formula & case & functional & remark & infrared intensity (per cell, field normal to the surface) [km/mol] \\
\hline
α-cristobalite SiO2(101) slab bearing 4.9 single silanols (≡Si-OH) per square nanometer of surface & band of the bend of OH bonded to Si (mixed with the Si-O stretch of OH bonded to Si; motion of the slab's own bonds; the 5th highest in wavenumber of 6 such; one mode per cell) at the reacting site before the step Si-O-H* + HfCl4 → Si-O-HfCl3* + HCl (earlier: SiCl4 binds at O-H and loses Cl as HCl, then H2O replaces the grafted group's Cl with OH, releasing HCl (three times)), lateral cell size 1.6 nm² & r²SCAN+rVV10 & not checked against measurements & 67 \\